{"formula": "HfZr3O8", "sg": "P422", "xc": "r2SCAN", "remark": "doubtful: the cell and its end members may not have kept one structure", "mixing energy relative to ZrO2 and HfO2 in the P4/nbm structure [meV atom⁻¹]": 1.458}